Calculated properties

Ir4Sn7Pb in P-43m, no. 215 was studied in r²SCAN, where its maximum zone-centre vibrational frequency of the computational cell equals 180.1 cm⁻¹ and its mixing enthalpy with respect to Fm-3m IrSn2 and Fm-3m IrPb2 equals 7.484 meV atom⁻¹.
MnNi2AuN in P4/mmm was studied in MACE-MPA-0 (machine-learned potential), where its maximum zone-centre vibrational frequency of the computational cell equals 548.0 cm⁻¹.